Simulation summary

- RuIrSi₂, (110) thin film, about 15 Å thick, with cobalt in place of the outermost ruthenium: rev-vdW-DF2 electronic density of states near the Fermi level (within about 0.2 eV) 0.503 states/eV per atom
- CoNiGeSi (Pmm2): PBEsol volume per atom 12 Å^3/atom
- NbWCN (Pmm2), neutral carbon on the nitrogen site (C_N), 32-atom cell, μi = μi(pure element): r²SCAN+SOC (remark: doubtful: it includes the strain energy of another functional's geometry) ΔEf 1.2 eV
- Hf2ZrS2Se2Te2 (C2): vdW-DF-cx (remark: doubtful: it includes the strain energy of another functional's geometry) energy relative to the composition-weighted average of Hf₃S₂Se₂Te₂ and Zr₃S₂Se₂Te₂ in their C2 forms 0.479 meV per atom
- L10 AuCu (P4/mmm), (110) surface plane, 6.1 Å slab: PBE E_vac − EF 5.0 eV
- Hf₃Ge₄Si₂ (C222): LDA (VWN) electronic density of states near the Fermi level (within about 0.4 eV) 0.372 states/eV per atom
- AlGaF₆ (R3̄): PET-MAD-S 1.6 (machine-learned potential) energy relative to the composition-weighted average of GaF₃ and AlF₃ in their R3̄c forms 4.998 meV per atom
- Cd2Sn2GeO8 (P-1), Sb substituting for Sn, 1 in 4: SCAN (remark: doubtful: it includes the strain energy of another functional's geometry) substitutional energy 1.7 eV
- InGaMgO₄ (R3m), (112̄0) surface plane, 8.4 Å slab: PBEsol E_vac − E_VBM 6.0 eV
- Ba₂GeSi (Amm2), (010) surface plane, 5.0 Å slab: AM05 (remark: doubtful: it includes the strain energy of another functional's geometry) surface energy γ 0.8 J m-2
- α-SnO (P4/nmm): MACE-MPA-0 (machine-learned potential) (remark: doubtful: it includes the strain energy of another functional's geometry) ΔEf -1.4 eV atom⁻¹; vs lab value: formation enthalpy -285.8 kJ/mol (romarchite)
- Ni₂PAs (P6̄m2): PET-OMat-S (machine-learned potential) ΔEf -0.3 eV atom⁻¹